According to r²SCAN, an Au-for-Ni substitution (AuNi) (site 2 of 3) in CoNi5 intermetallic (space group Cmmm) (site fraction 1/30) has a DOS within ~0.4 eV of EF of 1.045 states/eV per atom, a spin polarization ratio near the Fermi energy of -74.54 %, a net spin magnetisation per cell of 32.57 μB and a maximum local spin moment of 2.026 μB. According to GGA-PBEsol, La6SbBi3As2 (space group C2) has a DOS within ~0.4 eV of EF of 0.236 states/eV per atom and an enthalpy of mixing ΔH_mix from the C2/m end members La6SbBi5 and La6SbAs5 of 22.56 meV atom⁻¹. At the DFT-LDA level, V4Cr3Ru (space group Pmmm) shows a DOS within ~0.4 eV of EF of 0.690 states/eV per atom. According to GGA-PBEsol, a neutral N vacancy (VN) in Zr6N2O (space group Pnnm) (36-atom simulation cell) has a DOS within ~0.4 eV of EF of 0.698 states/eV per atom. According to GGA-PBEsol, a Pb-for-Si substitution (PbSi) (4-fold site) in lanthanum copper zinc silicide (La2Cu4ZnSi3) (space group C222) (site fraction 1/9) has a DOS within ~0.4 eV of EF of 0.428 states/eV per atom. According to r²SCAN+rVV10, a Fe-for-Hf substitution (FeHf) (13-fold site) in hafnium telluride (Hf3Te2) (space group I4/mmm) (site fraction 1/15) (remark: doubtful) has a DOS within ~0.4 eV of EF of 0.506 states/eV per atom, a net spin magnetisation per cell of 2.51 μB and a maximum local spin moment of 3.038 μB. At the HSE level, a neutral W vacancy in WCrB (space group Pnma) (24-atom cell) shows a DOS within ~0.4 eV of EF of 0.372 states/eV per atom. At the r²SCAN+D3(BJ)-ATM+SOC level, a neutral Pt vacancy (VPt) (site 2 of 4) in CaLa3Pt8 intermetallic (space group R3m) (48-atom simulation cell) shows a DOS within ~0.4 eV of EF of 0.510 states/eV per atom.